Calculated properties

When wurtzite InP is calculated with r2SCAN, the electronic part of the relative permittivity at the r²SCAN level is 9.27. In experiments on InP (zincblende, F-43m), the electronic permittivity is 9.61 (from oscillator fit, infrared reflectance).